Simulation summary

Compound & System & Method & Remark & Result \\
\hline
reaction Ru(Me-amd)2(CO)2* → Ru(Me-amd)2(CO)* + CO* on Ru(0001) precovered with 5.7 NH per nm² & 1.59 nm² cell, Me-amd: N,N'-dimethylacetamidinate & harmonic transition-state theory on rev-vdW-DF2 & this method missed its lab check on clean surfaces' barriers; may be too fast, as any rise to the separated fragments isn't counted & log10 k$_{fwd}$ (s⁻¹) at 200 °C 11.1; log10 k$_{fwd}$ (s⁻¹) at 300 °C 11.5; log10 k$_{fwd}$ (s⁻¹) at 400 °C 11.8; log10(s$_r$) at 300 °C, with s$_r$ the reactive sticking coefficient without blocking by the layer 0.0 \\
reaction MoCp2* + H* → Mo(Cp)* + CpH* on Si-terminated hexagonal MoSi2(10-11) & - & harmonic transition-state theory on r²SCAN+rVV10//rev-vdW-DF2 & the same calculation in rev-vdW-DF2 missed its lab check on barriers; the surface itself rearranges; the path may rise further; only an estimate, as no saddle converged & log10 of the forward rate constant in s⁻¹ at 200 °C, per site at unit coverages -3.6; log10 of the forward rate constant in s⁻¹ at 300 °C, per site at unit coverages -0.5; log10 of the forward rate constant in s⁻¹ at 400 °C, per site at unit coverages 1.6 \\
SiF$_2$CH$_3$* → CH$_3$* + SiF$_2$* on the Si-terminated HfSi(210) surface (b < c < a) & - & harmonic transition-state theory on RPBE//rev-vdW-DF2 & - & log10 k$_{fwd}$ (s⁻¹) at 200 °C 2.1; log10 k$_{fwd}$ (s⁻¹) at 300 °C 4.0; log10 k$_{fwd}$ (s⁻¹) at 400 °C 5.4; log10 of the reverse rate constant in s⁻¹ at 300 °C, per site at unit coverages 12.3 \\
ScI$_3$* → ScI$_2$* + I* on Al/Sc-terminated Al$_3$Sc(111) with 3.4 preadsorbed CH$_3$CH(CH$_2$)CH$_3$ per nm² & periodic surface cell of 1.16 square nanometres & harmonic transition-state theory on rev-vdW-DF2 & this method missed its lab check on clean surfaces' barriers; the layer rearranges into a higher form than its reference, and a lower one may exist; the barrier may be too high, as the path starts above the reactants' lowest state; the saddle has no imaginary mode on a rigid slab; may be too fast, as any rise to the separated fragments isn't counted & log10 k$_{fwd}$ (s⁻¹) at 200 °C 8.4; log10 k$_{fwd}$ (s⁻¹) at 300 °C 9.0; log10 k$_{fwd}$ (s⁻¹) at 400 °C 9.5 \\
reaction Rh(acac)(cod)* → Rh(acac)* + cod* on Rh(211) precovered with 11.2 B per nm² & 1.78 nm² cell, acac: acetylacetonate, cod: 1,5-cyclooctadiene & harmonic transition-state theory on RPBE//rev-vdW-DF2 & the surface itself rearranges; the barrier may be far too high, as the path may not begin at the reactant's lowest pose; DFT didn't follow the whole path; may be too fast, as any rise to the separated fragments isn't counted; the reactant is unbound in this method, so this means little & log10 k$_{fwd}$ (s⁻¹) at 200 °C 2.1; log10 k$_{fwd}$ (s⁻¹) at 300 °C 4.0; log10 k$_{fwd}$ (s⁻¹) at 400 °C 5.4 \\
the reaction Al(CH3CH(CH2)CH3)2(dmap)* → Al(CH3CH(CH2)CH3)2* + dmap* on Al-terminated NiAl(100) & dmap: 1-dimethylamino-2-propoxide & harmonic transition-state theory on RPBE//rev-vdW-DF2 & - & log10 k$_{fwd}$ (s⁻¹) at 200 °C 11.1; log10 k$_{fwd}$ (s⁻¹) at 300 °C 11.6; log10 k$_{fwd}$ (s⁻¹) at 400 °C 12.0; log10 of the reverse rate constant in s⁻¹ at 300 °C, per site at unit coverages 6.7; reactive sticking coefficient at 300 °C (log10) -5.3 \\
the reaction ZrBr4* + SiI3* → ZrBr3* + SiBrI3* on Si-terminated ZrSi2(021) (axes c < a < b) & - & harmonic transition-state theory on rev-vdW-DF2 & this method missed its lab check on barriers; only an estimate, as no saddle converged & log10 of the forward rate constant in s⁻¹ at 200 °C, per site at unit coverages 5.4; log10 of the forward rate constant in s⁻¹ at 300 °C, per site at unit coverages 6.9; log10 of the forward rate constant in s⁻¹ at 400 °C, per site at unit coverages 8.0 \\
H loss from cyclo[C(CH$_3$)CH(O)CHCHCH]* to the surface, giving cyclo[C(CH$_3$)CH(O)CHCCH]* + H*, on Ir(100) & - & harmonic transition-state theory on RPBE//rev-vdW-DF2 & - & log10 k$_{fwd}$ (s⁻¹) at 200 °C 5.1; log10 k$_{fwd}$ (s⁻¹) at 300 °C 6.5; log10 k$_{fwd}$ (s⁻¹) at 400 °C 7.6; log10 of the reverse rate constant in s⁻¹ at 300 °C, per site at unit coverages 8.1 \\
reaction CO* → C* + O* on Ni-terminated δ-Ni2Si(100) (axes b < a < c) precovered with 5.7 CO per nm² & periodic surface cell of 1.05 square nanometres & harmonic transition-state theory on optB88-vdW//rev-vdW-DF2 & the same calculation in rev-vdW-DF2 missed its lab check on clean surfaces' barriers & log10 k$_{fwd}$ (s⁻¹) at 200 °C -10.9; log10 k$_{fwd}$ (s⁻¹) at 300 °C -7.0; log10 k$_{fwd}$ (s⁻¹) at 400 °C -4.2; log10 of the reverse rate constant in s⁻¹ at 300 °C, per site at unit coverages 7.2; log10(s$_r$) at 300 °C, with s$_r$ the reactive sticking coefficient without blocking by the layer -10.1 \\
dissociation of adsorbed Al(CH$_3$)$_3$Cl into adsorbed Al(CH$_3$)$_2$Cl and CH$_3$ on the Al-terminated Ni$_2$Al$_3$(10$\bar{1}$1) surface & - & harmonic transition-state theory on optB88-vdW//rev-vdW-DF2 & the same calculation in rev-vdW-DF2 missed its lab check on barriers; no saddle, as the path falls straight to the products & log10 k$_{fwd}$ (s⁻¹) at 200 °C 8.7; log10 k$_{fwd}$ (s⁻¹) at 300 °C 9.1; log10 k$_{fwd}$ (s⁻¹) at 400 °C 9.3; log10 of the reverse rate constant in s⁻¹ at 300 °C, per site at unit coverages 2.0 \\
C$_2$H$_4$(a) → CH$_2$CH(a) + H(a) on RuAl(110)-Al/Ru & - & harmonic transition-state theory on r²SCAN+rVV10//rev-vdW-DF2 & the same calculation in rev-vdW-DF2 missed its lab check on barriers; the slab's lower magnetic state isn't used & log10 k$_{fwd}$ (s⁻¹) at 200 °C 11.3; log10 k$_{fwd}$ (s⁻¹) at 300 °C 11.6; log10 k$_{fwd}$ (s⁻¹) at 400 °C 11.8; log10 of the reverse rate constant in s⁻¹ at 300 °C, per site at unit coverages 8.2; reactive sticking coefficient at 300 °C (log10) 0.0 \\
the reaction Al(C2H5)2(acac)* → Al(C2H5)(acac)* + C2H5* on Al/Cu-terminated θ-CuAl2(101) & acac: acetylacetonate & harmonic transition-state theory on RPBE//rev-vdW-DF2 & the saddle has no imaginary mode on a rigid slab; the surface itself rearranges; the barrier may be too low, as DFT didn't follow the whole path; the barrier may be far too high, as the path may not begin at the reactant's lowest pose; the reactant is unbound in this method, so this means little & log10 k$_{fwd}$ (s⁻¹) at 200 °C 0.6; log10 k$_{fwd}$ (s⁻¹) at 300 °C 2.6; log10 k$_{fwd}$ (s⁻¹) at 400 °C 4.0 \\
dissociation of SiH$_3$N(C(CH$_3$)(NCH$_3$))(CH$_3$)* into Me-amd* and SiH$_3$* on Co/Si-terminated CoSi$_2$(110) & Me-amd: N,N'-dimethylacetamidinate & harmonic transition-state theory on RPBE//rev-vdW-DF2 & it probably has a faster way to split; DFT didn't follow the whole path; the reactant is unbound in this method, so this means little & log10 k$_{fwd}$ (s⁻¹) at 200 °C 11.4; log10 k$_{fwd}$ (s⁻¹) at 300 °C 11.6; log10 k$_{fwd}$ (s⁻¹) at 400 °C 11.7 \\
the reaction Al(N(CH3)2)(acac)* → Al(N(CH3)2)* + acac* on Al/Cu-terminated η2-CuAl(001) (axes b < c < a) & acac: acetylacetonate & harmonic transition-state theory on rev-vdW-DF2 & this method missed its lab check on barriers & log10 k$_{fwd}$ (s⁻¹) at 200 °C -2.6; log10 k$_{fwd}$ (s⁻¹) at 300 °C 0.5; log10 k$_{fwd}$ (s⁻¹) at 400 °C 2.6; log10 of the reverse rate constant in s⁻¹ at 300 °C, per site at unit coverages 5.0 \\
elementary step ScBr$_2$(ads) + H(ads) → ScBr(ads) + HBr(ads) on ScSi(010) (Sc/Si termination, axes c < a < b) & - & harmonic transition-state theory on RPBE//rev-vdW-DF2 & no saddle, and the path may rise further & log10 of the forward rate constant in s⁻¹ at 200 °C, per site at unit coverages -21.7; log10 of the forward rate constant in s⁻¹ at 300 °C, per site at unit coverages -15.4; log10 of the forward rate constant in s⁻¹ at 400 °C, per site at unit coverages -10.9 \\
the reaction (CH3)3CNH2* + O* → (CH3)3CNH* + OH* on Mo(110) precovered with 10.7 O per nm² & 1.12 nm² cell & harmonic transition-state theory on optB88-vdW//rev-vdW-DF2 & the same calculation in rev-vdW-DF2 missed its lab check on clean surfaces' barriers; the layer has a lower arrangement that the search missed; the layer rearranges into a higher form than its reference, and a lower one may exist; may be too fast, as any rise to the separated fragments isn't counted & log10 of the forward rate constant in s⁻¹ at 200 °C, per site at unit coverages 1.1; log10 of the forward rate constant in s⁻¹ at 300 °C, per site at unit coverages 3.1; log10 of the forward rate constant in s⁻¹ at 400 °C, per site at unit coverages 4.5 \\
the reaction TaF5* → TaF4* + F* on Al-terminated Al3Ta(110) precovered with 7.2 CH3 per nm² & 1.4 nm² cell & harmonic transition-state theory on RPBE//rev-vdW-DF2 & an adsorbed state may be short-lived; the layer has a lower arrangement that the search missed; the saddle has no imaginary mode on a rigid slab; the layer rearranges into a lower form than its reference; may be too fast, as any rise to the separated fragments isn't counted; the reactant is unbound in this method, so this means little & log10 k$_{fwd}$ (s⁻¹) at 200 °C 9.8; log10 k$_{fwd}$ (s⁻¹) at 300 °C 10.3; log10 k$_{fwd}$ (s⁻¹) at 400 °C 10.7 \\
the reaction Nb(CH3)3Cl2* → Nb(CH3)2Cl2* + CH3* on Si-terminated NbSi2(10-12) precovered with 3.3 N(CH3)2 per nm² & 1.53 nm² cell & harmonic transition-state theory on r²SCAN+rVV10//rev-vdW-DF2 & the same calculation in rev-vdW-DF2 missed its lab check on clean surfaces' barriers; the layer rearranges into a higher form than its reference, and a lower one may exist; the search may have missed a lower arrangement of the layer; may be too fast, as any rise to the separated fragments isn't counted & log10 k$_{fwd}$ (s⁻¹) at 200 °C 10.9; log10 k$_{fwd}$ (s⁻¹) at 300 °C 11.3; log10 k$_{fwd}$ (s⁻¹) at 400 °C 11.6; log10(s$_r$) at 300 °C, with s$_r$ the reactive sticking coefficient without blocking by the layer -2.9 \\
dissociation of adsorbed NH$_3$ into NH$_2$* and H* on Si-terminated Mo$_5$Si$_3$(110) & - & harmonic transition-state theory on r²SCAN+rVV10//rev-vdW-DF2 & the same calculation in rev-vdW-DF2 missed its lab check on barriers & log10 k$_{fwd}$ (s⁻¹) at 200 °C 3.7; log10 k$_{fwd}$ (s⁻¹) at 300 °C 5.1; log10 k$_{fwd}$ (s⁻¹) at 400 °C 6.2; log10 of the reverse rate constant in s⁻¹ at 300 °C, per site at unit coverages -2.6; reactive sticking coefficient at 300 °C (log10) -2.3 \\
TaBr$_5$(a) → TaBr$_4$(a) + Br(a) on Si-terminated TaSi$_2$(10$\bar{1}$2) predosed to a coverage of 13.8 H atoms/nm² & periodic surface cell of 1.53 square nanometres & harmonic transition-state theory on r²SCAN+rVV10//rev-vdW-DF2 & the same calculation in rev-vdW-DF2 missed its lab check on clean surfaces' barriers; it may split as it lands; may be too fast, as any rise to the separated fragments isn't counted & log10 k$_{fwd}$ (s⁻¹) at 200 °C 4.9; log10 k$_{fwd}$ (s⁻¹) at 300 °C 6.2; log10 k$_{fwd}$ (s⁻¹) at 400 °C 7.1 \\
decomposition of surface-bound SiHF$_2$ to surface-bound SiF$_2$ and hydrogen adatom on Pt(111) & - & harmonic transition-state theory on RPBE//rev-vdW-DF2 & the saddle is mainly another motion than the bond's breaking & log10 k$_{fwd}$ (s⁻¹) at 200 °C 11.5; log10 k$_{fwd}$ (s⁻¹) at 300 °C 11.7; log10 k$_{fwd}$ (s⁻¹) at 400 °C 11.7; log10 of the reverse rate constant in s⁻¹ at 300 °C, per site at unit coverages 3.4 \\
SiH$_2$I$_2$* → SiHI$_2$* + H* on the Si-terminated NiSi$_2$(111) surface with 5.2 CH$_2$CHCH$_2$/nm² preadsorbed & periodic surface cell of 1.15 square nanometres & harmonic transition-state theory on r²SCAN+rVV10//rev-vdW-DF2 & the same calculation in rev-vdW-DF2 missed its lab check on clean surfaces' barriers; the surface itself rearranges; the layer has a lower arrangement that the search missed; the search may have missed a lower arrangement of the layer; the barrier may be too low, as DFT didn't follow the whole path & log10 k$_{fwd}$ (s⁻¹) at 200 °C 1.1; log10 k$_{fwd}$ (s⁻¹) at 300 °C 3.2; log10 k$_{fwd}$ (s⁻¹) at 400 °C 4.6 \\
CoH(PF$_3$)$_4$* → Co(PF$_3$)$_4$* + H* on Co/Si-terminated CoSi(100) with 5.1 preadsorbed CH$_3$ per nm² & periodic surface cell of 1.56 square nanometres & harmonic transition-state theory on optB88-vdW//rev-vdW-DF2 & the same calculation in rev-vdW-DF2 missed its lab check on clean surfaces' barriers; it may split as it lands; the barrier may be too high, as the path starts above the reactants' lowest state; may be too fast, as any rise to the separated fragments isn't counted & log10 k$_{fwd}$ (s⁻¹) at 200 °C 9.6; log10 k$_{fwd}$ (s⁻¹) at 300 °C 10.0; log10 k$_{fwd}$ (s⁻¹) at 400 °C 10.4 \\